DFT results

[DD-PBE0] interstitial F in amorphous In-Ga-Zn oxide (In:Ga:Zn = 4:1:1), at a site where it rests at charge -1 as a fluoride ion, with F bonded to In at 2.19 Å, In at 2.25 Å, Fermi level at the conduction band minimum, against ½F2 (remark: a learned potential made the glass; not checked against measurements; one site in one model; includes a lasting rearrangement of the glass): formation energy in charge state -1 = -3.13 eV
[optB88-vdW//rev-vdW-DF2] C2 adsorbed at the Ni-terminated (100) face of δ-Ni2Si, with axes b < a < c (remark: the same calculation in rev-vdW-DF2 missed its lab check): energy of formation from CH4(g) and H2(g) = 3.93 eV
[optB88-vdW//rev-vdW-DF2] CH2C(CH)O* on Ni(111) (remark: the same calculation in rev-vdW-DF2 missed its lab check): formation energy relative to CH4(g), H2O(g) and H2(g) = 3.65 eV
[HSE] missing O atom near the interface of noncrystalline Al2O3 with the β-Ga2O3(-201) surface, 5.4 Å into the amorphous Al2O3 from interface 2, at a site bonded to 3 Al, Fermi level at the VBM of β-Ga2O3, against O2 molecules (remark: one site in one model; not checked against measurements): defect formation energy in charge state 0 = 5.91 eV
[RPBE//rev-vdW-DF2] CHNH adsorbate on Al-terminated γ-TiAl (110) (remark: the same calculation in rev-vdW-DF2 missed its lab check): formation energy relative to CH4(g), NH3(g) and H2(g) = 1.87 eV
[GGA-PBEsol] V_Cu at the fcc Cu(210) surface, supercell enlarged to 180 sites, unreconstructed (remark: not checked against measurements; this ideal face wouldn't be stable in equilibrium): formation energy E_f, bulk reference = 0.04 eV
[rev-vdW-DF2] NH2 adsorbed on Ru(0001) precovered with 1.3 chd per nm², 1.59 nm² cell, chd: 1,3-cyclohexadiene (remark: this method missed its lab check on clean surfaces; the search may have missed a lower arrangement of the layer): energy of formation from NH3(g) and H2(g) = -0.62 eV
[HSE] oxygen vacancy near the interface of (0001)-oriented Al0.25Ga0.75N with Al2O3, 2.7 Å from the Ga-face Al0.25Ga0.75N (0001) interface (interface 1) into the amorphous Al2O3, bonded to 4 Al, E_F at the Al0.25Ga0.75N VBM, O2-molecule reservoir (remark: one site in one model; not checked against measurements): defect formation energy in charge state +1 = 3.01 eV
[optB88-vdW//rev-vdW-DF2] CH2CCH* on Rh(211) (remark: the same calculation in rev-vdW-DF2 missed its lab check): energy of formation from CH4(g) and H2(g) = 2.39 eV
[rev-vdW-DF2] CCC adsorbed on Al-terminated Al3Ti(110) (remark: this method missed its lab check): energy of formation from CH4(g) and H2(g) = 4.12 eV
[rev-vdW-DF2] CH3C(CH)O* on Co(0001) (remark: this method missed its lab check): formation energy relative to CH4(g), H2O(g) and H2(g) = 2.56 eV
[HSE] a Si vacancy near the interface of SiO2 on 4H-SiC(11-20), 0.7 Å into the 4H-SiC from interface 2, at a site bonded to 3 C + 1 O, Fermi level at the VBM of 4H-SiC, against Si (remark: one site in one model; the defect moves or rebonds away from this site; includes a wider rearrangement of the stack; not converged with the cell's size; not checked against measurements): defect formation energy in charge state +2 = 0.38 eV
[r2SCAN+rVV10//rev-vdW-DF2] RuCl(CO)* on RuAl(100) (Al-terminated) with 5.6 C per nm² pre-adsorbed, supercell area of 1.07 nm² (remark: the same calculation in rev-vdW-DF2 missed its lab check on clean surfaces; the surface itself rearranges; the layer rearranges into a higher form than its reference, and a lower one may exist): energy of formation from Ru(s), CH4(g), H2O(g), HCl(g) and H2(g) = 0.06 eV, adsorption energy relative to that on the clean surface (positive = destabilized) = -0.47 eV
[DD-PBE0] an O vacancy holding one H in amorphous In-Ga-Zn oxide (In:Ga:Zn = 4:2:3), mean over sites, Fermi level at the conduction band minimum, against ½O2 and ½H2 (remark: a learned potential made the glass; not checked against measurements): formation energy in charge state +1 = 3.40 eV
[PBEsol on r2SCAN geometries] missing Ta atom in amorphous Ta4N5, average over sites (remark: not checked against measurements; a learned potential made the glass; sites were chosen for an easy hop of the host's atom): energy of formation with respect to bulk Ta = 2.54 eV
[HSE06 (relaxed in HSE06)] F_i defect in amorphous In-Ga-Zn oxide, cation ratio In:Ga:Zn = 3:1:1, site where it relaxes to a fluoride ion in charge state -1, F coordinated to two In atoms at 2.23 and 2.24 Å, E_F at the CBM, relative to ½F2 (remark: a learned potential made the glass; not checked against measurements; one site in one model): formation energy in charge state -1 = -2.67 eV